Simulation summary

formula; space group; case; functional; Curie–Weiss temperature from the magnetic force theorem [K]
tetragonal CaMn₂Ge₂; #139; transition: Néel; PBE force theorem; 806